HSE predicts that the Be_In defect in c-In2O3 (charge +1, spin 1, on the In site with 6 O at a mean 2.19 Å, about C1 symmetry, nucleus: In with 6 O at 2.14 to 2.32 Å, 2.24 Å from the atom with the most spin) (remark: a lower, rearranged state exists; the sign means little, as η is near 1) has a quadrupole coupling eQVzz/h of ¹¹⁵In of 179 MHz and a field-gradient asymmetry η of 0.91.